Calculated properties

* ordered Cs₀.₂K₀.₈H in C2/m, -0.5% biaxial strain in the (001) plane: LDA theoretical minimum vertical band gap 2.598 eV
* SrIn₂O₄ in Pnma: HSE06 theoretical minimum vertical band gap 3.535 eV; vs experiment: band gap = 3.6 eV (tunnel structure)
* In₃As₂ in R-3m, on the lattice of Sc3As2: PBEsol (remark: without LO-TO splitting) maximum zone-center phonon frequency (no LO-TO splitting) 167 1/cm
* Ti₃TaIn₂ in P4/mmm: SCAN+rVV10 theoretical band-gap energy 0.00 eV
* TiWV2Ge2 in P4mm: SCAN formation energy per atom -0.39 eV/atom
* Ba₂Ag₅BiSe₂S₄ in C2/m: PET-MAD-S 1.6+D3(BJ) (machine-learned potential) formation energy per atom -0.92 eV/atom
* CaLiScIn in F-43m, on the lattice of CaMgScIn: optB88-vdW (remark: without LO-TO splitting) maximum zone-center phonon frequency (no LO-TO splitting) 263 1/cm
* MgLu₃O in Pmmm, on the lattice of MgSc3O: LDA electronic density of states near the Fermi level (within about 0.2 eV) 0.685 states/eV per atom
* ordered Ga₀.₇₅Al₀.₂₅P in P-4m2, -1.5% biaxial strain in the (001) plane: r²SCAN average volume per atom 20.0 A^3/atom
* HfPdZn₂ in F-43m: PBEsol electronic density of states near the Fermi level (within about 0.2 eV) 0.399 states/eV per atom, mean Fermi velocity ⟨v_F⟩ 4.821 10⁵ m/s, Voigt–Reuss–Hill shear modulus 27.51 GPa, Hill Young's modulus E_H 77.60 GPa, C11 154.2 GPa, C12 139.9 GPa
* Mo₅PtAl₂ in P-4m2: SevenNet-0 (machine-learned potential) C44 42.52 GPa, Poisson's ratio ν_H in the Hill approximation 0.365, polycrystalline longitudinal sound velocity 6.001 km/s, S-wave velocity of the polycrystalline material 2.769 km/s, θ_D from the mean sound velocity 373.0 K
* ordered Sn₀.₄Si₀.₆ in Imm2: r2SCAN+rVV10 electronic density of states near the Fermi level (within about 0.4 eV) 0.070 states/eV per atom
* ordered Sn₀.₅Ge₀.₅O₂ in Pmmm, +4.5% uniaxial strain along [100], other dimensions held: TASK theoretical minimum vertical band gap 1.667 eV
* Zn₆HfO₈ in Fm-3m: HLE16 direction-averaged optical dielectric constant 3.828, long-wavelength refractive index n_∞ averaged over polarisation directions 1.957, birefringence Δn (n_e − n_o) 0.000
* bcc Mo, +0.5% uniaxial strain along [110]: PET-OMat-S (machine-learned potential) energy relative to the unstrained structure 0.313 meV atom⁻¹, axial stress under uniaxial loading (tensile positive) 1.301 GPa
* Ag₃Co₃SeS₅ in Cm: HSE06 formation energy per atom -0.42 eV/atom